Simulation summary

Formula	Method	Remark	Result
ZnTe, doped with 10^18.3 cm⁻³ As, grown at 700 °C with anion share 0.25	VASP (PBEsol)	-	log10 of the holes per cm³ 18.17; supersaturation -0.743 eV
As-doped (10^16.6 cm⁻³) ZnTe alloyed with 10% CdTe and grown at 500 °C with an anion share of 0.5	our DFT code (r²SCAN)	-	log10 of the holes per cm³ 16.85; supersaturation -0.764 eV
GeSi alloy (Si fraction: 50%, dopant: Ga, doping level: 10^20.1/cm³, growth temperature: 900 °C)	VASP (PBEsol with hybrid band edges)	-	log10 of the holes per cm³ 20.10; acceptor level 0.0256 eV; supersaturation -0.0697 eV
SnSe, doped with 10^18.1 cm⁻³ Na, grown at 500 °C with anion share 1 and 10^−4 bar of hydrogen, annealed at 350 °C	VASP (PBEsol with hybrid band edges)	-	log10 of the holes per cm³ 19.03; log10 of the compensating charge per cm³ 14.04; log10 of the solubility per cm³ 20.05; supersaturation -0.471 eV
Ga-doped Ge with a doping level of 10^20.4 cm⁻³ and a growth temperature of 900 °C	our DFT code (r²SCAN)	-	log10 of the holes per cm³ 20.40; log10 of the solubility per cm³ 20.94
4H polytype of SiC containing 10^19.5 Al atoms/cm³ and 10^19 N atoms/cm³ as dopants after growth at 2200 °C with anion share 1	VASP (PBEsol with hybrid band edges)	-	log10 of the holes per cm³ 15.16; acceptor level 0.354 eV; log10 of the compensating charge per cm³ 18.91; supersaturation -0.695 eV
phosphorus-doped ZnTe with a dopant concentration of 10^20.2 cm⁻³, annealed at 500 °C after growth at 1000 °C, an anion share of 0.3 and a hydrogen partial pressure of 10^−1 bar	VASP (PBEsol with hybrid band edges)	-	log10 of the holes per cm³ 20.07; log10 of the solubility per cm³ 19.32; supersaturation 0.434 eV
Be-doped BP (10^19.45 cm⁻³) grown at 1100 °C with an anion share of 0.4	VASP (PBEsol with hybrid band edges)	-	log10 of the holes per cm³ 19.45; log10 of the solubility per cm³ 19.02; supersaturation 0.248 eV
3C polytype of SiC containing 10^19 Al dopant atoms/cm³ after 1800 °C growth in a 10^−1 bar hydrogen ambient with anion share 0.5 followed by annealing at 1200 °C	HSE06 defect energies in mass action	hydrogen from H2 or its compound with the anion, whichever gives it the lower chemical potential	log10 of the holes per cm³ 18.76; supersaturation -0.526 eV
Li-doped CuI (10^19.5 cm⁻³) grown at 350 °C with an anion share of 0.8	HSE (33% exact exchange) defect energies in mass action	-	log10 of the holes per cm³ 20.27; log10 of the solubility per cm³ 20.74; supersaturation -0.153 eV
Nb-doped (10^19.6 cm⁻³) WS2 alloyed with 50% WSe2 and grown at 900 °C with an anion share of 0.7	VASP (PBEsol with hybrid band edges)	-	log10 of the holes per cm³ 18.58; supersaturation -0.549 eV
GaAs, doped with 10^19.85 cm⁻³ Mg and 10^18.8 cm⁻³ Te, grown at 1000 °C with anion share 0.65 and 10^−1 bar of hydrogen, annealed at 475 °C	VASP (PBEsol)	-	log10 of the holes per cm³ 19.81; acceptor level 0.0202 eV; log10 of the compensating charge per cm³ 18.63; supersaturation -0.0770 eV
Si with 10% Ge, doped with 10^20 cm⁻³ Ga, grown at 400 °C	our DFT code (r²SCAN)	-	log10 of the holes per cm³ 20.00; acceptor level 0.0367 eV; supersaturation 0.320 eV
GaAs, doped with 10^18.5 cm⁻³ C, grown at 725 °C with anion share 0	VASP (PBEsol with hybrid band edges)	-	log10 of the holes per cm³ 18.47; acceptor level 0.0205 eV; log10 of the compensating charge per cm³ 16.86; supersaturation 1.18 eV
Si–15% Ge alloy with boron doping of 10^18.4 cm⁻³, grown at 900 °C under a hydrogen partial pressure of 10^−4 bar and post-annealed at 900 °C	VASP (PBEsol with hybrid band edges)	-	log10 of the holes per cm³ 18.40; acceptor level 0.0244 eV; supersaturation -0.338 eV
zinc-doped GaAs with a dopant concentration of 10^18.3 cm⁻³, annealed at 475 °C after growth at 475 °C, an anion share of 0 and a hydrogen partial pressure of 10^−1 bar	VASP (PBEsol with hybrid band edges)	-	log10 of the holes per cm³ 18.30; acceptor level 0.0223 eV; log10 of the compensating charge per cm³ 14.92; supersaturation 0.0874 eV
Nb-doped WS2 (10^17 cm⁻³) grown at 900 °C with an anion share of 0.7	our DFT code (r²SCAN)	-	log10 of the holes per cm³ 16.80; log10 of the solubility per cm³ 20.68; supersaturation -1.49 eV
GaSe, doped with 10^17.5 cm⁻³ Zn, grown at 600 °C with anion share 0	our DFT code (r²SCAN)	-	log10 of the holes per cm³ 16.93; acceptor level 0.149 eV; log10 of the compensating charge per cm³ 15.48; supersaturation -0.0710 eV
Li-doped ZnSe (10^17.7 cm⁻³) grown at 1000 °C with an anion share of 0.95	VASP (PBEsol with hybrid band edges)	-	log10 of the holes per cm³ 17.06; log10 of the compensating charge per cm³ 17.23; supersaturation -0.703 eV
silver-doped ZnTe with a dopant concentration of 10^16 cm⁻³, annealed at 700 °C after growth at 1000 °C, an anion share of 0.9 and a hydrogen partial pressure of 10^0 bar	VASP (PBEsol with hybrid band edges)	-	log10 of the holes per cm³ 17.80; log10 of the compensating charge per cm³ 15.02; supersaturation -1.27 eV
solid solution of 9 mol% GaSb in GaAs, Zn-doped at a level of 10^18.05 cm⁻³, grown under hydrogen (10^−1 bar, 675 °C, anion share 0.83) and thermally annealed at 400 °C	HSE (33% exact exchange) defect energies in mass action	-	log10 of the holes per cm³ 17.98; log10 of the solubility per cm³ 19.67; supersaturation -0.629 eV
CuGaS2 containing 10^16 Zn atoms/cm³, grown at 950 °C, anion richness 1 (0 = anion-poor, 1 = anion-rich) and copper share 1	VASP (PBEsol with hybrid band edges)	-	log10 of the holes per cm³ 18.33; log10 of the solubility per cm³ 21.34; supersaturation -1.37 eV
sample of ZnTe grown at 770 °C (anion share 0.3) with 10^19.42 As and 10^20.7 S dopant atoms per cubic centimeter	VASP (PBEsol with hybrid band edges)	-	log10 of the holes per cm³ 19.40; acceptor level 0.0495 eV; log10 of the compensating charge per cm³ 17.94; supersaturation 0.176 eV
Zn-doped (10^19.3 cm⁻³) InAs alloyed with 47% GaAs and grown at 500 °C with an anion share of 0.55	our DFT code (r²SCAN)	-	log10 of the holes per cm³ 19.30; supersaturation -0.270 eV